First-principles data

Ti-Ta-Mn-Fe compound TiTaMnFe (space group #216) by DFT-r2SCAN → number of electrons in occupied 3d states per Ti atom 2.9, centre of gravity of the occupied Ti 3d states with respect to the Fermi energy -2.43 eV, number of electrons in occupied 5d states per Ta atom 4.1, centre of gravity of the occupied Ta 5d states with respect to the Fermi energy -2.94 eV, number of electrons in occupied 3d states per Mn atom 6.0, centre of gravity of the occupied Mn 3d states with respect to the Fermi energy -1.84 eV
barium indium oxide Ba4In2O7 (space group #63) by r²SCAN+rVV10 → number of electrons in occupied 5p states per Ba atom 5.9, occupied Ba 5p band centre relative to the VBM -11.35 eV, number of electrons in occupied 5s states per In atom 0.6, occupied In 5s band centre relative to the VBM -5.17 eV, number of electrons in occupied 5p states per In atom 0.8, occupied In 5p band centre relative to the VBM -3.05 eV
V-Ni-Ga compound V2NiGa (space group #71) by DFT-r2SCAN → number of electrons in occupied 3d states per V atom 4.0, centre of gravity of the occupied V 3d states with respect to the Fermi energy -1.57 eV, number of electrons in occupied 3d states per Ni atom 8.8, centre of gravity of the occupied Ni 3d states with respect to the Fermi energy -2.16 eV, number of electrons in occupied 4s states per Ga atom 1.2, centre of gravity of the occupied Ga 4s states with respect to the Fermi energy -7.28 eV
Ta-Cr-Pt compound Ta6CrPt (space group #139) by DFT-r2SCAN → number of electrons in occupied 5d states per Ta atom 4.0, centre of gravity of the occupied Ta 5d states with respect to the Fermi energy -2.21 eV, number of electrons in occupied 3d states per Cr atom 5.3, centre of gravity of the occupied Cr 3d states with respect to the Fermi energy -1.38 eV, number of electrons in occupied 5d states per Pt atom 8.7, centre of gravity of the occupied Pt 5d states with respect to the Fermi energy -4.85 eV
V4Re (space group R-3m) by DFT-r2SCAN → number of electrons in occupied 3d states per V atom 4.0, centre of gravity of the occupied V 3d states with respect to the Fermi energy -1.53 eV, number of electrons in occupied 5d states per Re atom 6.1, centre of gravity of the occupied Re 5d states with respect to the Fermi energy -2.68 eV
gold indium aluminum telluride Au2InAlTe4 (space group #82) by r²SCAN+rVV10 → number of electrons in occupied 5s states per Te atom 1.7, occupied Te 5s band centre relative to the VBM -11.88 eV, number of electrons in occupied 5p states per Te atom 4.4, occupied Te 5p band centre relative to the VBM -3.36 eV
yttrium palladium germanide Y3Pd2Ge4 (space group #12) by DFT-r2SCAN → number of electrons in occupied 4d states per Y atom 2.1, centre of gravity of the occupied Y 4d states with respect to the Fermi energy -2.54 eV, number of electrons in occupied 4d states per Pd atom 9.3, centre of gravity of the occupied Pd 4d states with respect to the Fermi energy -3.53 eV, number of electrons in occupied 4s states per Ge atom 1.4, centre of gravity of the occupied Ge 4s states with respect to the Fermi energy -8.87 eV
calcium aluminum silicide Ca2AlSi (space group #38) by DFT-r2SCAN → number of electrons in occupied 3p states per Al atom 2.9, centre of gravity of the occupied Al 3p states with respect to the Fermi energy -1.94 eV, number of electrons in occupied 3p states per Si atom 3.8, centre of gravity of the occupied Si 3p states with respect to the Fermi energy -2.03 eV